First-principles data

We ran r²SCAN molecular dynamics on one impact of a neutral 25 eV Ar atom on hydroxylated monoclinic HfO2(-111), with 2.3 terminal OH and 2.3 bridging OH per nm² (incident along the normal, on a line that passes 0.89 Å from O 1.8 Å below the top and 1.97 Å from O 1.3 Å below the top, slab at 0 K, depths below the host's highest atom, negative above it) (remark: the total energy wasn't well conserved; one trajectory, not a mean) and found that its gain in potential energy (at 37.8 fs) is 13.12 eV, its gain in potential energy (at 52.5 fs) is 14.08 eV, its gain in potential energy (at 94.5 fs) is 13.08 eV, its gain in potential energy (at 111 fs) is 13.75 eV, its gain in potential energy (at 127.5 fs) is 14.35 eV and its gain in potential energy (at 160.5 fs) is 12.08 eV. We ran r²SCAN molecular dynamics on one impact of a neutral 50 eV Ar atom on H/Si(100)-(2×1) (two H per dimer, one on each atom) (tilted 75° from normal incidence, impact parameter 1.61 Å relative to H 1.4 Å above the top and 0.75 Å relative to H 1.4 Å above the top, 0 K, depth referenced to the highest host atom (negative above)) (remark: one trajectory, not a mean) and found that its gain in potential energy (at 0.8 fs) is 0.00 eV, its gain in potential energy (at 5 fs) is 0.01 eV, its gain in potential energy (at 9.2 fs) is 0.02 eV, its gain in potential energy (at 13.4 fs) is 0.00 eV, its gain in potential energy (at 17.6 fs) is -0.01 eV and its gain in potential energy (at 21.7 fs) is -0.02 eV. We ran r²SCAN molecular dynamics on the recoil ejection of O from the surface of (100) surface of TiN, initially bare, with 8.4 oxygen atoms added per square nanometer (one trajectory with 11.04 eV imparted along the outward normal to the topmost atom, O, held to the surface by 2 O-Ti bonds, 0.71 nm² surface cell at 0 K) and found that its gain in potential energy (at 51.16 fs) is 8.40 eV and its gain in potential energy (at 62.3 fs) is 8.29 eV. We ran r²SCAN molecular dynamics on the recoil ejection of Si from the surface of Cl/SiO2(101) (α-cristobalite, Cl coverage 4.9 nm⁻²) (single trajectory, Si bonded to 4 O atoms of the slab and 3.37 Å lower than the highest atom, given 28.59 eV of kinetic energy along the outward normal, 1.63 nm² supercell, T = 0 K) and found that its gain in potential energy (at 3.95 fs) is 4.42 eV, its gain in potential energy (at 8.39 fs) is 7.47 eV, its gain in potential energy (at 13.17 fs) is 9.83 eV, its gain in potential energy (at 17.52 fs) is 12.49 eV, its gain in potential energy (at 23.6 fs) is 15.84 eV and its gain in potential energy (at 31.13 fs) is 18.12 eV.